r²SCAN+rVV10 gives an F atom (bonded to 3 Mo of the surface; one of 3 alike) of the adsorbed product of the step WF4* → WF3* + F* (earlier: WF6 dissociates at its bond to F, then the fragment gives F to the face) on bare Mo(110) slab (coverage 0.89 per nm²) (remark: the product may have lower forms) a shortest bond length F-Mo (to the surface) of 2.12 Å, a longest bond length F-Mo (to the surface) of 2.30 Å and a height above the adsorbate-free surface's top heavy atom of 1.5 Å.